hybrid DFT (HSE06) run on baddeleyite-type HfO2, La-H pair (La_Hf–H_i), charge -1, spin 1/2, about C1 symmetry, nucleus: O with 4 Hf at 2.12 to 2.22 Å, 2.15 Å from the atom with the most spin (remark: this charge is never the stable one) finished: isotropic ¹⁷O hyperfine coupling a = -2.19 MHz, axial ¹⁷O hyperfine coupling b (A∥ = a + 2b) = -3.33 MHz, quadrupole coupling eQVzz/h of ¹⁷O = -0.96 MHz, field-gradient asymmetry η = 0.78, net spin on the atom (in its Voronoi cell) = 0.048 electrons, net p spin on the atom (in its PAW sphere) = 0.007 electrons